Crystal	Case	Functional	Remark	Activation energy of the vacancy hop relative to that of Ti itself (difference in barriers minus vacancy binding) [eV]
Nb on Ti's site in amorphous Ru50Ti50	mean over sites	r2SCAN	this method missed its lab check; a learned potential made the glass; only 1 site gave a value; sites were chosen for an easy hop of the host's atom	0.17
Au substituted at the Ti position in non-crystalline TiN	average over sites	r2SCAN	not checked against measurements; a learned potential made the glass; some hops differ from the host atom's; other atoms move most in some hops; some hops don't start from their lowest state; only 2 sites gave a value; sites were chosen for an easy hop of the host's atom	-1.34